Calculated properties

* acid dissociation [WO2(C2H4NO2)(OH)2]⁻ ⇌ [WO3(C2H4NO2)(OH)]²⁻ + H⁺ in aqueous solution, ligand, in any protonation state: glycinate: ωB97M-V/C-PCM//B3LYP-D4 with no outer waters and a literature proton hydration energy (remark: the same calculation in ωB97M-V/SMD missed its lab check) −log₁₀ Ka (T = 25 °C) 17.2
* O3 adsorbed on the clean m-ZrO2(-111) surface, intact molecule, surface coverage 0.75 nm^-2: ωB97M-V//r2SCAN+rVV10 adsorption energy, defined as E(adsorbate/surface) − E(surface) − E(free adsorbate) -1.41 eV
* amorphous HfO2 surface bearing 6.7 OH groups per nm², reaction AsH3 → AsH2* + H* (with the H going to the surface's O), surface cell area 1.19 nm², p = 10 Pa: transition-state theory on HSE06-D3(BJ)//r2SCAN+rVV10 (remark: r2SCAN+rVV10 missed its lab check on sticking probabilities; a by-product's leaving isn't counted; one patch of a glass that a learned potential made; other bonds change too; the product can fall back, so it assumes a further step that takes 1 s) log₁₀ of the net reaction rate per surface site (s⁻¹) at 150 °C, side reactions ignored -12.1, log₁₀ of the net reaction rate per surface site (s⁻¹) at 250 °C, side reactions ignored -12.1, log₁₀ of the net reaction rate per surface site (s⁻¹) at 350 °C, side reactions ignored -12.0, log₁₀ of the net reaction rate per surface site (s⁻¹) at 450 °C, side reactions ignored -12.0
* elementary step CH3CH2CH3* → CH3CH2CH2* + H* at the Al/Ni-terminated (110) surface of NiAl: rev-vdW-DF2 (remark: this method missed its lab check) forward activation barrier from the adsorbed reactant 1.34 eV, ETS relative to the gas-phase reactant 1.06 eV
* MgO (rock salt), stress-free, space group Fm-3m, pseudocubic axes a ≤ b ≤ c: r2SCAN+rVV10 (remark: this method missed its lab check) polar soft-mode frequency ωSM along a 412 cm-1, soft TO mode frequency for E ∥ b 412 cm-1, soft phonon frequency for polarization along c 412 cm-1, ratio of the soft-mode dielectric strength to the ionic permittivity along a 1, fractional soft-mode contribution to ε_ion along b 1, soft-mode fraction of the ionic dielectric tensor component ε_ion,cc 1
* gaseous GaH2F, name: fluorodihydridogallium: B2GP-PLYP-D3(BJ)//ωB97X-D3(BJ) (remark: not checked against measurements) ionization energy (adiabatic, cation rearranged) 9.34 eV, EA_adiab 0.42 eV, vertical detachment energy of the anion 1.35 eV
* Al-doped t-Hf0.5Zr0.5O2 (P42/nmc) with 6.25% cation substitution, 1.56% charge-compensating and 1.56% uncompensated O vacancies per O site, zero stress, one Hf15Zr15Al2O62 special quasirandom structure (SQS): DFT (r2SCAN) (remark: the same calculation in r2SCAN+rVV10 missed its lab check; the tetragonal cell has distorted in this method) relative energy with respect to the ferroelectric Pca2_1 phase 22.3 meV per formula unit
* the aqueous cleavage of the Ge-H bond of GeH(GeH3)F-H (a cluster model of germanium) by HF, 3 further explicit waters, etchant at 1 mol/L, associative path: LC-ωPBE-D3(BJ)/SMD//B3LYP-D4 (remark: this method missed its lab check; ωB97M-V's barriers for Ge and SiGe are far above those from measured etch rates) free energy of activation ΔG_act (25 °C, max. rise from reactants or any prior minimum) 130.6 kJ mol⁻¹, log10 of the reaction rate per bond in 1/s from the Eyring equation at 25 °C with 1 M etchant -10.1